Calculated properties

* TiN(100), initially bare, with N swapped for 3 F at 2.8 nm⁻², recoil ejection of TiF4 from the surface, outward-normal kick to the whole TiF4 group incl. shared ligands, 1 Ti-N and 4 F-Ti bonds to the surface, Ti 0.20 Å below the highest atom, 0.71 nm² cell, 0 K: r2SCAN molecular dynamics (remark: not checked against measurements) estimated outward translational kinetic energy of emitted TiF4 far from the surface, given a recoil of 9.062 eV 1.70 eV, estimated outward translational kinetic energy of emitted TiF4 far from the surface, given a recoil of 9.411 eV 1.59 eV, estimated outward translational kinetic energy of emitted TiF4 far from the surface, given a recoil of 10.15 eV 2.79 eV, estimated outward translational kinetic energy of emitted TiF4 far from the surface, given a recoil of 11.8 eV 4.38 eV